RPBE//rev-vdW-DF2 predicts that the reaction CH$_3$CH$_2$I* → C$_2$H$_5$* + I* on Ru(0001) precovered with 1.3 DMPD per nm² (1.59 nm² cell, dmpd: 2,4-dimethylpentadienyl) (remark: any barrier to entering the layer is left out; further bonds break past the saddle) has an E$_a$,app (from the gas-phase reactant) of -0.01 eV.